Calculated properties

VIr4 in I4/m, No. 87 | GGA-PBE | compression modulus: 323 GPa
BiCdO2Br in Cmcm, No. 63 | r2SCAN+rVV10 | mass per unit volume: 7.61 g cm⁻³ | signed distance to the hull of all other phases (positive above): 44 meV atom⁻¹ | cohesive energy: 3.48 eV/atom